anticotunnite dimagnesium silicide by DFT (r2SCAN) => Tc (μ* = 0.10) 0.00 K, Tc (μ* = 0.16) 0.00 K
C15 HfW2 (space group Fd-3m) by DFT (r2SCAN) => Tc (μ* = 0.10) 0.00 K, Tc (μ* = 0.16) 0.00 K
orthorhombic BaCuSn2 (space group Cmcm) by DFT (r2SCAN) => Tc (μ* = 0.10) 0.92 K, Tc (μ* = 0.16) 0.23 K
trigonal In2Te (space group P-3m1) by DFT (r2SCAN) => Tc (μ* = 0.10) 1.4 K, Tc (μ* = 0.16) 0.52 K
tetragonal LaPtGe (space group I4_1md) by DFT (r2SCAN) => Tc (μ* = 0.10) 7.1 K, Tc (μ* = 0.16) 4.7 K
Zr7As4 (space group C2/m) by DFT (PBEsol) => Tc (μ* = 0.10) 1.2 K, Tc (μ* = 0.16) 0.26 K
cubic YRh2 (space group Fd-3m) by DFT (r2SCAN) => Tc (μ* = 0.10) 0.00 K, Tc (μ* = 0.16) 0.00 K
rock-salt zirconium(III) nitride (space group Fm-3m) by DFT (r2SCAN) => Tc (μ* = 0.10) 17 K, Tc (μ* = 0.16) 10 K